Simulation summary

Q: What does r2SCAN meta-GGA give for Au<sub>2</sub>Ti<sub>3</sub>V<sub>3</sub> (space group Pmm2)?
A: The density of states at the Fermi level is 0.72 per eV per atom.

Task: estimate the r2SCAN+U result for Ba<sub>2</sub>HfMoO<sub>6</sub> (space group I4/mmm).
Answer: K<sub>0</sub> 173 GPa

Q: What does r2SCAN+U+rVV10 give for theophrastite (H<sub>2</sub>NiO<sub>2</sub>)?
A: The stiffness matrix element C<sub>11</sub> is 189 GPa, the stiffness matrix element C<sub>12</sub> is 76.4 GPa, the stiffness matrix element C<sub>13</sub> is 30.3 GPa, the stiffness matrix element C<sub>33</sub> is 80.8 GPa, the stiffness matrix element C<sub>44</sub> is 38.8 GPa and the stiffness matrix element C<sub>14</sub> is -6.0 GPa.

Task: estimate the r2SCAN+U result for Cu<sub>2</sub>Mn<sub>3</sub>O<sub>8</sub> (space group C2).
Answer: energy above the ground-state hull 32 meV per atom and D<sub>calc</sub> 5.29 g/cc
As measured, Cu2Mn3O8 (monoclinic, C2/m) has a density of 5.23 g/cm³ (single crystal, directly measured density, not X-ray).

Task: estimate the r2SCAN meta-GGA result for Rh<sub>7</sub>Sc<sub>4</sub>Sn<sub>6</sub> (space group Im-3m).
Answer: zz component of the Sc electric-field-gradient tensor in its principal axis system 5.69 ×10²¹ V/m², asymmetry parameter η of the Sc EFG tensor 0.00, Sc quadrupolar coupling constant C<sub>Q</sub> (absolute value) 30.3 MHz, Sc NQR frequency ν<sub>NQR</sub> (highest line) 6.49 MHz, zz component of the Sn electric-field-gradient tensor in its principal axis system 0.48 ×10²¹ V/m² and asymmetry parameter η of the Sn EFG tensor 0.00

Q: What does r2SCAN meta-GGA give for BiCu<sub>3</sub>O<sub>6</sub>Sr<sub>2</sub> (space group P4/mmm)?
A: The electron density-of-states effective mass is 2.2 mₑ, the effective density of states in the conduction band at 300 K is 8e+19 per cm³, the energy separation to the next conduction band of the same spin is 0.00 eV, the hole mass is 5.2 mₑ, the density-of-states mass m<sub>d</sub>* for holes is 12 mₑ and the effective density of states at the valence band edge at 300 K is 9.9e+20 per cm³.

Q: What does HSE06 hybrid DFT give for ordered W<sub>0.5</sub>Mo<sub>0.5</sub>Te<sub>2</sub> (space group Cmm2)?
A: The calculated VBM–CBM gap is 1.37 eV.

Q: What does r2SCAN meta-GGA give for MnPt5Ag2 (space group I4/mmm)?
A: The mean atoms-in-molecules (AIM) charge on Mn is 1.14 e, the mean atoms-in-molecules (AIM) charge on Pt is -0.32 e and the mean atoms-in-molecules (AIM) charge on Ag is 0.23 e.